Q: What does HSE06 give for W4S7Te (P3m1)?
A: The computed widest gap in the density of states around EF is 0.875 eV and the computed HOMO-LUMO gap is 0.875 eV.

Q: What does LDA give for VWCN (R3m)?
A: The average DOS within approximately ±0.4 eV of the Fermi level is 0.500 states/eV per atom.

Q: What does PET-OMAD-S (machine-learned potential) give for an Al-on-Si substitution (next to 1 C) in GeSi3C3Sn (P3m1) (1 in 12)?
A: The energy of substitution is -0.01 eV.

Task: estimate the r2SCAN result for a Cd-on-Ga substitution in TlGaTe2 (I4/mcm) (1 in 8).
Answer: energy of substitution 0.71 eV

Q: What does PBEsol give for a Sc-on-Ti substitution in MgB2TiO6 (R-3) (1 in 4)?
A: The total spin magnetic moment of the cell is 0.974 μB and the max. atomic spin moment ms is 0.057 μB.

Q: What does PBE give for the (101) surface of LaMn2Ge2 (I4/mmm) (3.8 Å film) (remark: doubtful: it includes the strain energy of another functional's geometry)?
A: The surface energy is 1.45 J/m^2.

Task: estimate the PET-OMAD-S (machine-learned potential) result for neutral antisite P on the N sublattice (site 1 of 5) in Al6N5P (P3m1) (36-atom cell, from the pure elements).
Answer: defect formation energy 2.94 eV

Q: What does PBE give for Au substituting for Al in HfAl2 (Fd-3m) (6.25% Au)?
A: The average DOS within approximately ±0.4 eV of the Fermi level is 0.388 states/eV per atom.